With r2SCAN+rVV10, we obtain for delafossite FeCuO2 (R-3m, No. 166) a density of 5.61 g/cm³ and a cohesive energy (E_coh) of 4.93 eV per atom. In the lab, FeCuO2 (R-3m) shows a density of 5.52 g/cm³ (delafossite, synthetic). With r2SCAN+rVV10, we obtain for VNaBr3 (Cmcm, No. 63) a computed minimum direct band gap of 2.29 eV. With r2SCAN+U, we obtain for InNiNaF6 (P321, No. 150) (remark: the magnetic order is undecided) a net spin moment of 0.07 μB per atom. Calculations on Sr2TaO6B (P21, No. 4) with r2SCAN meta-GGA yield a computed minimum direct band gap of 3.57 eV. Calculations on CaGeSi (P63mc) (no spin) with r2SCAN meta-GGA yield an average volume per atom of 22.6 A^3/atom. With DFT (PBE), we obtain for ZnBiO2I (P4mm, No. 99) an average volume per atom of 21.3 A^3/atom. With r2SCAN meta-GGA, we obtain for PdMg3 (P63/mmc, No. 194) a net spin moment of 0.00 μB per atom. Calculations on Ir8Co8Hf6Si7 (Fm-3m, No. 225) with r2SCAN meta-GGA yield a net spin moment of 0.00 μB per atom. With r2SCAN meta-GGA, we obtain for In4Ni2Sc3 (P-6, No. 174) a G-modulus of 56.5 GPa and a Young's modulus E of 141 GPa. Calculations on AcLaSe2I2 (R-3m, No. 166) with HSEsol yield a computed minimum direct band gap of 3.68 eV, a density of 5.49 g/cm³ and an energy relative to competing phases of 48 meV per atom. With r2SCAN meta-GGA, we obtain for ReTaBaNaO6 (F-43m, No. 216) a maximum local moment m_max of 1.25 μB, a μ_0M_s of 0.00 T, a magnitude of the spin polarization at the Fermi level of 0.0 % and a FM stabilisation energy against the most favourable competing order of -198.4 meV per magnetic atom. With r2SCAN meta-GGA, we obtain for TlBI4 (I-4, No. 82) an average volume per atom of 38.7 A^3/atom. With r2SCAN+rVV10, we obtain for CdRbBr3 (Pnma, No. 62) a density of 4.73 g/cm³, an energy relative to competing phases of -24 meV per atom and a cohesive energy (E_coh) of 2.78 eV per atom. Experiment gives CdRbBr3 (Pnma) a density of 4.68 g/cm³ (NH4CdCl3 type). Calculations on AlBaGe (P-6m2, No. 187) with r2SCAN meta-GGA yield a net spin moment of 0.00 μB per atom. With r2SCAN meta-GGA, we obtain for Fe2CeB6 (Immm, No. 71) a maximum local moment m_max of 1.68 μB, a μ_0M_s of 0.47 T, a magnitude of the spin polarization at the Fermi level of 1 % and a FM stabilisation energy against the most favourable competing order of 27 meV per magnetic atom. Calculations on Ca3WO6 (P21/c) with r2SCAN meta-GGA yield a density of 5.18 g/cm³, an energy relative to competing phases of 8 meV per atom and a cohesive energy (E_coh) of 6.19 eV per atom.